Simulation summary

fluorine-passivated Si(100)-2×1 surface with one fluorine atom on each dimer atom, etch step (*Si)2(*SiF)SiF + H2O(g) → (*Si)2(*SiF)Si(OH) + HF(g) (H2O replacing F), 1.18 nm² slab model by HSE06-D3(BJ)//r²SCAN+rVV10 (remark: its k-points omit Γ, so the gap may be too wide) => lowest unoccupied level of the slab (after the step, with any gaseous product gone, relative to vacuum) -4.88 eV
Si0.5Ge0.5(100), with OH on each dimer's Si and H on its Ge, on alternate sides of the row, etch step (*Ge)(*GeH)(*Si)Si(OH) + H2O(g) + H2O(g) → (*Ge)(*Si)Si(OH)2 + *GeH2 + H2O(g) (H2O breaking the Si-Ge dimer bond, with a second H2O as the proton's relay), at the Si that starts bonded to O at 1.66, Si at 2.36, Ge at 2.40 and Ge at 2.46 Å, whose 2.46 Å bond breaks, 1.22 nm² cell by HSE06-D3(BJ)//r²SCAN+rVV10 (remark: its k-points omit Γ, so the gap may be too wide; one random arrangement of the alloy) => lowest unoccupied level of the slab (after the step, with any gaseous product gone, relative to vacuum) -3.09 eV
α-cristobalite SiO2(101) with 4.9 Si-CH3 per nm², etch step (*O)3Si(CH3) + H2O(g) → (*O)3Si(OH) + CH4(g) (H2O replacing CH3), 1.63 nm² slab model by HSE06-D3(BJ)//r²SCAN+rVV10 => lowest unoccupied level of the slab (after the step, with any gaseous product gone, relative to vacuum) -0.84 eV